| compound | symmetry | method | remark | enthalpy of formation [eV atom⁻¹] | experimental value |
|---|---|---|---|---|---|
| V8N | #136 | GAM | - | -0.19 | - |
| Ba2Hf3O8 | #12 | SevenNet-0 (machine-learned potential) | - | -3.39 | - |
| HfTiNbPd | P4mm | PET-MAD-S 1.6 (machine-learned potential) | - | -0.32 | - |
| Y3Pd2Zn | #164 | DFT-HSE06 | doubtful: it includes the strain energy of another functional's geometry | -0.81 | - |
| Sr2FeO3 | #71 | DFT-HSE06 | doubtful: it includes the strain energy of another functional's geometry | -2.40 | - |
| NiCu2Zn3 | #123 | PET-OMat-S (machine-learned potential) | - | -0.14 | - |
| HfN | #194 | DFT-r2SCAN | - | -1.97 | HfN (cubic, Fm-3m): formation enthalpy -88.24 kcal/mol |
| ZrFe3B2 | #191 | MS-B86bl | - | -0.42 | - |
| BaV2CoO8 | #147 | r2SCAN+rVV10 | - | -2.31 | - |
| MnP-type NiSi | #62 | DFT (LDA) | doubtful: it includes the strain energy of another functional's geometry | -0.54 | formation enthalpy -20.5 kcal/mol (298 K) |
| NiAg6Zn | P4/mmm | DFT-PBEsol | - | 0.06 | - |
| In4AsSb3 | I-42m | r2SCAN+D3(BJ) | doubtful: it includes the strain energy of another functional's geometry | -0.25 | - |